Simulation summary

optB88-vdW//rev-vdW-DF2 predicts that the bond-breaking step MoOCl₄* → MoOCl₃* + Cl* on chlorine-precovered molybdenum (110), 5.3 Cl nm⁻² (periodic surface cell of 1.12 square nanometres) (remark: the same calculation in rev-vdW-DF2 missed its lab check on clean surfaces' barriers; the layer rearranges into a higher form than its reference, and a lower one may exist) has an energy of the transition state relative to the gas-phase reactant of -4.12 eV.

rev-vdW-DF2 predicts that the reaction Ru(acac)2(CO)2* → Ru(acac)2(CO)* + CO* on Ru(0001) precovered with 12.6 Si per nm² (1.59 nm² cell, acac: acetylacetonate) (remark: this method missed its lab check on clean surfaces' barriers; the layer has a lower arrangement that the search missed; the search may have missed a lower arrangement of the layer; DFT didn't follow the whole path) has an energy of the transition state relative to the gas-phase reactant of -0.08 eV.